{"formula": "Zr3VTe8", "sg": "No. 166", "case": "2D form, 1 ML", "xc": "rVV10", "energy of cleavage [J/m2]": 0.39}